{"compound": "Al2Pt", "space_group": "Fm-3m, #225", "system": "at the lattice parameters of Al2Cu", "method": "DFT-PBEsol", "elastic modulus C44 [GPa]": 45.39, "VRH Poisson's ratio": 0.401, "longitudinal sound speed in the polycrystalline material [km/s]": 5.388, "polycrystalline transverse sound velocity [km/s]": 2.189, "Debye temperature from elastic constants [K]": 294.4}